{"compound": "F1 Li2 Ni1 O4 P1", "space_group": "Pnma", "method": "r2SCAN+U", "ΔEf [eV atom⁻¹]": -2.47}